First-principles data

amorphous In-Zn oxide (In:Zn = 1:2), O atom (neighbours Zn at 1.91 Å (which has 4 O), In at 2.20 Å (5 O), In at 2.21 Å (6 O), In at 2.26 Å (4 O); 1.77 Å from the defect) at an O vacancy (charge +1; the missing O was bonded to 1 In and 3 Zn; nearest metals Zn at 1.7 Å, In at 1.8 Å, Zn at 2.2 Å, Zn at 2.7 Å and In at 3.2 Å); LAK on r2SCAN geometries (remark: a learned potential made the glass; it may ionize in a larger cell; this form is never the stable one in HSE06); net s spin on the atom (in its PAW sphere) 0.011 electrons; net p spin on the atom (in its PAW sphere) 0.049 electrons
amorphous oxide with a metal composition of In:Ga:Zn = 1:3:2, H atom (neighbours Ga at 1.56 Å (which has 3 O), Zn at 1.92 Å (3 O); nearest O at 2.51 and 2.71 Å) at an O vacancy holding two H (charge +1; as two H on metals; the missing O was bonded to 1 In, 1 Ga and 2 Zn; nearest metals Ga at 1.7 Å, Zn at 1.9 Å, Zn at 2.3 Å, In at 2.8 Å and Zn at 3.5 Å); LAK on r2SCAN geometries (remark: a learned potential made the glass; this form is never the stable one in HSE06); net s spin on the atom (in its PAW sphere) 0.013 electrons
low-density amorphous InGaZnO4 (5.53 g/cm³), O atom (neighbours Ga at 1.81 Å (which has 3 O), Zn at 1.89 Å (4 O), Zn at 1.97 Å (5 O); 2.59 Å from the defect) at an O vacancy (charge +1; the missing O was bonded to 1 In, 1 Ga and 1 Zn; nearest metals Ga at 1.9 Å, In at 2.1 Å, Zn at 2.7 Å, Zn at 2.8 Å and Zn at 3.4 Å); HSE06 on r2SCAN geometries (remark: a learned potential made the glass; it may ionize in a larger cell; this form is never the stable one in HSE06); net s spin on the atom (in its PAW sphere) 0.008 electrons; net p spin on the atom (in its PAW sphere) 0.049 electrons
Ga2O3 in the amorphous state, Ga atom (neighbours O at 1.85, 1.86, 1.88 and 1.90 Å; nearest metal Ga at 2.85 Å; 1.86 Å from the defect) at an O vacancy (charge +1; the missing O was bonded to 3 Ga; nearest metals Ga at 1.7 Å, Ga at 1.9 Å, Ga at 2.0 Å, Ga at 3.1 Å and Ga at 3.4 Å); r2SCAN meta-GGA (remark: a learned potential made the glass; this form is never the stable one in HSE06); net s spin on the atom (in its PAW sphere) 0.013 electrons; net p spin on the atom (in its PAW sphere) 0.010 electrons; net d spin on the atom (in its PAW sphere) 0.007 electrons
amorphous Ga-Zn oxide (Ga:Zn = 5:1), Ga atom (neighbours O at 1.83, 1.83, 1.85 and 1.91 Å; nearest metal Ga at 2.96 Å; 3.72 Å from the defect) at an O vacancy (charge +1; the missing O was bonded to 2 Ga and 1 Zn; nearest metals Ga at 1.6 Å, Ga at 1.7 Å, Zn at 2.2 Å, Ga at 2.9 Å and Ga at 3.2 Å); LAK on r2SCAN geometries (remark: a learned potential made the glass; this form is never the stable one in HSE06); net s spin on the atom (in its PAW sphere) 0.006 electrons; net p spin on the atom (in its PAW sphere) 0.004 electrons; net d spin on the atom (in its PAW sphere) 0.001 electrons
amorphous gallium zinc oxide with an atomic Ga:Zn ratio of 1:2, Zn atom (neighbours O at 1.93, 1.95, 2.00 and 2.09 Å; nearest metal Zn at 2.91 Å; 2.7 Å from the defect) at interstitial H (charge 0; as H on metal; nearest metals Zn at 1.6 Å, Zn at 1.7 Å, Ga at 2.6 Å, Zn at 2.7 Å and Zn at 2.9 Å); r2SCAN meta-GGA (remark: a learned potential made the glass; the structure isn't a minimum in HSE06; this form is never the stable one in HSE06); net s spin on the atom (in its PAW sphere) -0.003 electrons; net p spin on the atom (in its PAW sphere) -0.003 electrons; net d spin on the atom (in its PAW sphere) 0.009 electrons
amorphous gallium zinc oxide with an atomic Ga:Zn ratio of 2:1, Ga atom (neighbours O at 1.79, 1.85, 1.88 and 1.90 Å; nearest metal Zn at 3.05 Å; 7.38 Å from the defect) at an O vacancy holding one H (charge 0; as H on metal; the missing O was bonded to 2 Ga and 2 Zn; nearest metals Zn at 1.7 Å, Ga at 2.1 Å, Zn at 2.4 Å, Ga at 2.5 Å and Ga at 3.5 Å); HSE06 on r2SCAN geometries (remark: a learned potential made the glass; this form is never the stable one in HSE06); net s spin on the atom (in its PAW sphere) 0.005 electrons; net p spin on the atom (in its PAW sphere) 0.004 electrons; net d spin on the atom (in its PAW sphere) 0.002 electrons
amorphous gallium zinc oxide with an atomic Ga:Zn ratio of 1:5, Ga atom (neighbours O at 1.83, 1.86, 1.87 and 1.97 Å; nearest metal Zn at 2.99 Å; 4.58 Å from the defect) at an O vacancy (charge +1; the missing O was bonded to 1 Ga and 2 Zn; nearest metals Ga at 1.8 Å, Zn at 1.8 Å, Zn at 1.8 Å, Zn at 3.1 Å and Zn at 3.4 Å); r2SCAN meta-GGA (remark: a learned potential made the glass; this form is never the stable one in HSE06); net s spin on the atom (in its PAW sphere) 0.006 electrons; net p spin on the atom (in its PAW sphere) 0.006 electrons; net d spin on the atom (in its PAW sphere) 0.001 electrons
amorphous oxide with a metal composition of In:Ga:Zn = 1:4:1, In atom (neighbours O at 2.08, 2.10, 2.12, 2.18, 2.21 and 2.51 Å; nearest metal Ga at 2.80 Å; 2.24 Å from the defect) at an O vacancy (charge +1; the missing O was bonded to 1 In and 2 Ga; nearest metals Ga at 1.5 Å, Ga at 1.8 Å, In at 2.2 Å, Ga at 3.4 Å and In at 3.4 Å); LAK on r2SCAN geometries (remark: a learned potential made the glass; this form is never the stable one in HSE06); net s spin on the atom (in its PAW sphere) -0.002 electrons; net p spin on the atom (in its PAW sphere) -0.002 electrons; net d spin on the atom (in its PAW sphere) 0.001 electrons
amorphous In-Ga-Zn oxide (In:Ga:Zn = 2:1:3), H atom (neighbours Zn at 1.70 Å (which has 3 O), In at 2.02 Å (4 O), In at 2.32 Å (5 O); nearest O at 2.72 and 2.92 Å) at an O vacancy holding one H (charge 0; as H on metal; the missing O was bonded to 2 In and 1 Zn; nearest metals Zn at 1.8 Å, In at 2.1 Å, In at 2.3 Å, In at 3.4 Å and Zn at 3.4 Å); r2SCAN meta-GGA (remark: a learned potential made the glass; it may ionize in a larger cell; this form is never the stable one in HSE06); net s spin on the atom (in its PAW sphere) 0.024 electrons
amorphous indium zinc oxide with an atomic In:Zn ratio of 1:3, Zn atom (neighbours O at 2.08, 2.09, 2.12, 2.12 and 2.18 Å; H at 1.89 Å; nearest metal Zn at 2.82 Å; 1.89 Å from the defect) at interstitial H (charge 0; as H on metal; nearest metals Zn at 1.9 Å, Zn at 2.2 Å, Zn at 2.7 Å, Zn at 2.7 Å and Zn at 2.9 Å); r2SCAN meta-GGA (remark: a learned potential made the glass; this form is never the stable one in HSE06); net s spin on the atom (in its PAW sphere) -0.006 electrons; net p spin on the atom (in its PAW sphere) 0.003 electrons; net d spin on the atom (in its PAW sphere) 0.034 electrons
amorphous indium gallium oxide with an atomic In:Ga ratio of 1:1, Ga atom (neighbours O at 1.83, 1.84 and 1.92 Å; nearest metal Ga at 3.22 Å; 1.9 Å from the defect) with the most spin in its sphere at an O vacancy (charge +1; the missing O was bonded to 3 Ga; nearest metals Ga at 1.9 Å, Ga at 2.2 Å, Ga at 2.2 Å, Ga at 3.3 Å and In at 3.3 Å); HSE06 on r2SCAN geometries (remark: a learned potential made the glass; it may ionize in a larger cell; this form is never the stable one in HSE06); net s spin on the atom (in its PAW sphere) 0.099 electrons; net p spin on the atom (in its PAW sphere) 0.086 electrons; net d spin on the atom (in its PAW sphere) 0.010 electrons